First-principles data

uranium(III) nitride (R-3m) by DFT-r2SCAN -> magnetic moment 0.00 μ_B/atom
VNiB (Pnma) by a learned potential, on a structure that the potential relaxed and DFT didn't -> volume after relaxation with a machine-learning interatomic potential instead of DFT 9.49 Å³ per atom, MLIP formation energy (MLIP-relaxed structure, no DFT relaxation) -0.505 eV per atom, ML-potential decomposition energy (negative if stable, structure relaxed by the potential and not by DFT) 65 meV/atom
Dy2O3 (Ia-3) by DFT-r2SCAN -> shear modulus 68 GPa, Young's modulus of elasticity 177 GPa [measured: shear modulus 65 GPa (ceramic, 298 K, extrapolated to zero porosity), Young's modulus 170 GPa (nonporous)]
Pr2Pt2In (P4/mbm), interstitial H by DFT-r2SCAN (remark: 4f moments left out) -> single-atom hydrogen binding energy in the host 0.01 eV, ΔV on adding one H atom -0.2 Å3, change in the cell's net magnetic moment due to a single hydrogen interstitial 0.00 Bohr magnetons
ordered Mg0.8Cd0.2S (I4/m), N on the S site by the study of a defect (r2SCAN, against HSE06's band edges) -> formation energy of the defect with the Fermi level at mid-gap, under growth conditions that favour it 2.34 eV
ordered AlSb0.25As0.75 (P-43m) by r2SCAN+rVV10 -> B0 71 GPa
MgCu2-type ScAl2, (100) slab by DFT-r2SCAN -> work function Φ 3.62 eV
Sr2ScAsO6 (Fm-3m), neutral O vacancy, O-rich by DFT-r2SCAN -> ΔEf 4.63 eV